Simulation summary

## W2Mo2Se6TeS, sheet
DFT (PBE) results
remark: doubtful
electron affinity (EA): 3.83 eV

## Cu$_{2}$SrSb$_{2}$ in P4/nmm, no. 129, (100) slab, 11.3 Å thick film
DFT-LDA results
mean density of states in a window of roughly ±0.2 eV centred on E$_{F}$: 0.315 states/eV per atom

## CuAl, (110) film, about 10 Å thick, with Au for the outermost Al
DFT (PBE) results
work function: 4.89 eV

## BiSeCl in Pnma
DFT (PBE) results
calculated energy gap: 1.58 eV